DFT results

According to mBEEF, the point defect V_{Si}^0 (site 4 of 7) in SiGe in P1 (28-atom cell, Ge-rich growth conditions) (remark: doubtful: it includes the strain energy of another functional's geometry) has a formation enthalpy of 3.63 eV.
At the rev-vdW-DF2 level, VTi5C3 in Cmmm shows an average DOS within approximately ±0.4 eV of the Fermi level of 0.669 states/eV per atom.